Calculated properties

We ran transition-state theory on r2SCAN+rVV10 on the reaction C6H4N3* + H* → benzotriazole at a full inhibitor layer of benzotriazole (bound by benzotriazole + NH2* → C6H4N3* + NH3; 3.4 per nm²) on non-crystalline Si3N4 with 4.3 surface NH2 and 4.3 surface NH per square nanometer (1.16 nm² cell) (remark: this method missed its lab check on layers' densities and losses; its edge-sharing tetrahedra may be unusually reactive; one patch of a glass that a learned potential made; the slab has a lower form) and found that its E_a,des of the gaseous product at 250 °C (Arrhenius) is 0.38 eV, its log10(ν_des / s⁻¹) of the gaseous product at 250 °C is 16.1 and its lg(k_des/s⁻¹) for gaseous product desorption, T = 250 °C is 12.4. When the reaction Ru(chd)(CO)2* + H2 → Ru(chd)(CO)2(H2) (which leaves the surface) on amorphous SiO2 with 4.1 OH per nm², carrying the product of Ru(chd)(CO)3 → Ru(chd)(CO)2* + CO (1.45 nm² cell, gas at 10 Pa) is calculated with transition-state theory on r2SCAN+rVV10 (remark: not checked against measurements; one patch of a glass that a learned potential made; the precursor's own reaction is doubtful; the slab has a lower form), the E_a,des of the gaseous product at 250 °C (Arrhenius) is 0.58 eV, the log10(ν_des / s⁻¹) of the gaseous product at 250 °C is 17.8 and the lg(k_des/s⁻¹) for gaseous product desorption, T = 250 °C is 12.2.